Task: estimate the the RPA on the bulk modulus (on r2SCAN's orbitals) result for Ag2InAlTe4 (I-4).
Answer: random phase approximation (RPA) bulk modulus B 46.5 GPa

Q: What does the RPA on the bulk modulus (on r2SCAN's orbitals) give for As4Si3 (P-43m)?
A: The random phase approximation (RPA) bulk modulus B is 68 GPa.

Q: What does the RPA on the bulk modulus (on r2SCAN's orbitals) give for N4YZr3 (Cmmm)?
A: The random phase approximation (RPA) bulk modulus B is 241 GPa.

Task: estimate the the RPA on the bulk modulus (on r2SCAN's orbitals) result for Ti2PdCu2 (Immm).
Answer: random phase approximation (RPA) bulk modulus B 139 GPa

Task: estimate the the RPA on the bulk modulus (on r2SCAN's orbitals) result for As4CdGa4S (R3m).
Answer: random phase approximation (RPA) bulk modulus B 71.7 GPa

Task: estimate the the RPA on the bulk modulus (on r2SCAN's orbitals) result for BeS5Zn4 (I-4).
Answer: random phase approximation (RPA) bulk modulus B 82.5 GPa